aqueous reaction HF + Si(OH)3(C(SiH3)3) → SiF(OH)3 + SiH3(CH(SiH3)2), purely implicit solvation in pure water, undissociated molecules at 1 M by ωB97M-V/SMD//B3LYP-D4 (remark: checked against only a few measurements; the continuum hydrates HF too weakly) → Gibbs free energy of reaction at 25 °C -120.9 kJ mol⁻¹, electronic energy difference ΔEel (products minus reactants) -103.5 kJ mol⁻¹
pristine TiN(100), reaction Ru(dmbd)(CO)3 → Ru(dmbd)(CO)2* + CO* (Ru(dmbd)(CO)3 = tricarbonyl(2,3-dimethylbutadiene)ruthenium) at a full inhibitor layer of butylphosphonic acid (bound by BuPO3H2 → PC4H10O3* + ½ H2; 5.6 per nm²), less one molecule per cell,, supercell area 1.78 nm², p_gas = 10 Pa by transition-state theory on r2SCAN+rVV10 (remark: not checked against measurements; from a constrained structure, not a true saddle; its electronic state is in doubt; with estimated vibrations) → Arrhenius activation energy at 250 °C, relative to the adsorbed state 4.45 eV, log10 of the pre-exponential factor for the reaction from the adsorbed state in s⁻¹ at 250 °C 11.8, lg(k/s⁻¹) for the reaction starting from the adsorbed state, 250 °C -31.1
hexagonal Ti (titanium) [No. 194], Ti-site Zn at an ⟨a⟩ edge dislocation of the prismatic slip system, b = 1/3⟨11-20⟩, line direction [0001], slip plane (1-100), one defect per 9.2 Å of dislocation line by PBEsol → distance between Zn and its closest neighboring atom in the bulk 2.81 Å, Löwdin charge of Zn in the bulk 0.96 e
interstitial oxygen near the interface of SiO2 on Si3N4, 1.9 Å into the amorphous SiO2 from interface 1, bonded to 2 Si at charge +2, bonded to 2 Si at charge -2, Fermi level at the VBM of amorphous Si3N4, against O2 molecules by HSE06 (remark: one site in one model; includes a wider rearrangement of the stack; the defect moves or rebonds away from this site; not converged with the cell's size; not checked against measurements) → formation energy of the +2 charge state -1.97 eV, formation energy of the +1 charge state -1.72 eV
a free-standing (010) film of 2 cation layers cut from polar orthorhombic (Pca21) Hf0.5Zr0.5O2, polar axis c, Hf and Zr in alternate planes, with 2 H2O taken up on each face per 27 Å² cell by r2SCAN+rVV10 (remark: not checked against measurements; sensitive to the arrangement of H; the k-mesh can miss a band edge) → Eea relative to the bulk conduction-band edge (mean of both sides) 2.43 eV
scission of surface-bound OC(O)C(O)CC(O)O into surface-bound CC(O)C(O)O and CO2 on Cu(111) by r2SCAN+rVV10//rev-vdW-DF2 (remark: not checked against measurements) → reaction energy E_rxn, non-interacting separate adsorbates 0.50 eV
isolated Li⁰–Lu⁰ atom pair, energies in the center-of-mass system, classical scattering by the repulsive branch of the lowest state identified by scalar-relativistic ωB97M-V (remark: not checked against measurements) → diffusion cross section at 100 eV 2.13 Å², diffusion cross section at 300 eV 1.11 Å², diffusion cross section at 1000 eV 0.502 Å², diffusion cross section at 3000 eV 0.213 Å²
Y on Al's site in a stack of amorphous Al2O3 between TiN(001) electrodes with 5.2 more O per nm², 3.6 Å from the electrode's outer plane at interface 1, in the amorphous Al2O3, at a site bonded to 1 N + 5 O, 8.6×10¹³ per cm² by HSE06 (remark: one site in one model; the defect moves or rebonds away from this site; includes a wider rearrangement of the stack; a hybrid's energy for a metal is a doubtful reference; not checked against measurements) → formation energy at the electrode's Fermi level (against hcp Y and fcc Al) -2.11 eV
a-InGaO (In:Ga = 3:1), O atom (bonded to 2 In and 1 Ga; 3.54 Å from the defect) at an O vacancy (charge +2; the missing O was bonded to 3 In; nearest metals In at 2.3 Å, In at 2.5 Å, In at 2.6 Å, In at 2.6 Å and Ga at 3.5 Å) by HSE06 on r2SCAN geometries (remark: such values missed their lab check; a learned potential made the glass) → ¹⁷O quadrupolar coupling constant C_Q -2.92 MHz
wurtzite AlN with Zn on 25% of the cation sites and Hf on 25% of the cation sites, stress-free, one quasi-random Al24Zn12Hf12N48 cell, uniform polarization reversal through the layered hexagonal structure by r2SCAN+rVV10 → transition-state volume per cation 22.57 Å^3, c/a ratio at the saddle point 1.274, calculated VBM–CBM gap (at the transition state) 1.33 eV
TiN(111)/orthorhombic Hf0.5Zr0.5O2/TiN(111) stack with 5.6 additional O atoms per nm², O atom (bonded to 1 B at 1.49 Å, 3 Hf at 2.17 to 2.27 Å and 1 Zr at 2.65 Å; bonded to the added B; 2.6 Å into the orthorhombic Hf0.5Zr0.5O2 from the electrode's outer plane that the polarization points towards) at interstitial B (1.6 Å into the orthorhombic Hf0.5Zr0.5O2 from the electrode's outer plane that the polarization points towards) in a stack by LAK ΔSCF on r2SCAN geometries (remark: atoms' shifts narrowly missed their lab check; one small model of the interface; the oxide has a head-to-head domain wall; includes a wider rearrangement of the stack; atoms move off their sites) → O 1s CLS vs. the same atom with the defect absent 0.41 eV
second intermediate in the aqueous cleavage of the Sn-O bond of Sn(OH)3-OSn(OH)2CH3 (a cluster model of a tin-oxo resist) by HF, 3 further explicit waters, etchant at 1 mol/L, a path on which the metal first binds the new group; at this point: with the bond whole and a new group other than water on the metal by B3LYP-D4/C-PCM → Sn–O_LG distance (LG: leaving group) 2.198 Å, Sn–F bond distance (new bond) 2.016 Å, new bond–leaving group bond angle 171 degrees